DFT results

Compound & Symmetry & Case & Theory & Remark & ²⁹Si isotropic hf coupling (Axx + Ayy + Azz)/3 [MHz] & ²⁹Si dipolar hyperfine coupling T (A∥ = a_iso + 2T) [MHz] \\
\hline
β-Si3N4 & P63/m & silicon antisite on the nitrogen site complexed with a missing nitrogen atom, charge -1, spin 1/2, on the N site with 3 Si at a mean 1.74 Å and the N site with 3 Si at a mean 1.74 Å, about C1 symmetry, nucleus: Si with 3 N at 1.74 to 1.78 Å and 1 Si at 2.21 Å, 4.73 Å from the atom with the most spin & HSE06 & this charge is never the stable one; the isotropic part lacks core polarization & -189 & -13.8 \\
diamond cubic Si & - & silicon vacancy complexed with interstitial fluorine, charge 0, spin 1/2, about Cs symmetry, nucleus: Si with 4 Si at 2.34 to 2.37 Å, 6.06 Å from the atom with the most spin, mean of 2 alike & r²SCAN on HSE06 geometries & the isotropic part lacks core polarization & -15.7 & -2.30 \\
beta-SiC & - & missing silicon atom complexed with interstitial hydrogen, 3C polytype, charge 0, spin 3/2, about C3v symmetry, nucleus: Si with 4 C at 1.88 to 1.89 Å, 4.61 Å from the atom with the most spin, mean of 3 alike & HSE06 & a state with opposed spins is lower; not HSE06's ground state; the isotropic part lacks core polarization & -1.97 & -0.46 \\
Si2N2O & Cmc21 & oxygen–silicon divacancy, charge 0, spin 1, about C1 symmetry, nucleus: Si with 1 O at 1.62 Å and 3 N at 1.70 to 1.74 Å, 3.4 Å from the atom with the most spin & DD-PBE0 on HSE06 geometries & the ground state is unsure; the isotropic part lacks core polarization & 17.5 & -0.91 \\
alpha-quartz SiO2 & - & carbon dopant on a silicon site complexed with a missing oxygen atom, charge +1, spin 1/2, about C1 symmetry, nucleus: Si with 3 O at 1.62 Å, with the most spin & DD-PBE0 on HSE06 geometries & this charge is never the stable one; the isotropic part lacks core polarization & -1102 & -57.9 \\
zinc-blende SiGe & F-43m & P on Ge's site next to a vacancy of Si, an ordered alloy, charge -1, spin 1, about C3v symmetry, nucleus: Si with 4 Ge at 2.40 Å, 6.17 Å from the atom with the most spin, mean of 3 alike & PBEsol on HSE06 geometries & the ground state is unsure; the isotropic part lacks core polarization & -5.11 & -0.59 \\